DFT results

* the reaction MoO2(acac)2* → MoO(acac)2* + O* on Mo(110) precovered with 24.0 B per nm², 1.75 nm² cell, acac: acetylacetonate: optB88-vdW//rev-vdW-DF2 (remark: the same calculation in rev-vdW-DF2 missed its lab check on clean surfaces' barriers; the barrier may be too high, as the path starts above the reactants' lowest state; the search may have missed a lower arrangement of the layer) transition-state energy relative to the gas-phase reactant -1.73 eV
* reaction HCOOH* → HCO* + OH* on Ru(0001) precovered with 1.3 dmpd per nm², 1.59 nm² cell, dmpd: 2,4-dimethylpentadienyl: optB88-vdW//rev-vdW-DF2 (remark: the same calculation in rev-vdW-DF2 missed its lab check on clean surfaces' barriers; any barrier to entering the layer is left out) transition-state energy relative to the gas-phase reactant -0.65 eV
* cleavage of adsorbed SiH3N(CH3)2 to adsorbed SiH2N(CH3)2 plus adsorbed H on Ru/Si-terminated CsCl-type RuSi(110) precovered to 2.1 tmm per nm², 0.97 nm² cell, tmm: trimethylenemethane: RPBE//rev-vdW-DF2 transition-state energy relative to the gas-phase reactant -0.26 eV, transition-state destabilization relative to the clean surface, both energies referenced to the gas (positive = less stable) 0.47 eV
* the reaction HI* → H* + I* on Ir(111) precovered with 5.8 I per nm², 1.03 nm² cell: optB88-vdW//rev-vdW-DF2 (remark: the same calculation in rev-vdW-DF2 missed its lab check on clean surfaces' barriers; any barrier to entering the layer is left out) transition-state energy relative to the gas-phase reactant -0.69 eV
* the reaction Rh(acac)3* → Rh(acac)2* + acac* on Rh(111) precovered with 5.7 CO per nm², 1.57 nm² cell, acac: acetylacetonate: rev-vdW-DF2 (remark: this method missed its lab check on clean surfaces' barriers; the saddle has no imaginary mode on a rigid slab; any barrier to entering the layer is left out; DFT didn't follow the whole path) transition-state energy relative to the gas-phase reactant -1.04 eV
* reaction CoCp(CO)2* → Co(cyclo[CCHCHCHCH])(CO)2* + H* on Co/Si-terminated CoSi(100) precovered with 5.1 I per nm², slab cell with a surface area of 1.56 nm²: RPBE//rev-vdW-DF2 (remark: the barrier may be too high, as the path starts above the reactants' lowest state) transition-state energy relative to the gas-phase reactant 2.84 eV, transition-state destabilization relative to the clean surface, both energies referenced to the gas (positive = less stable) 3.30 eV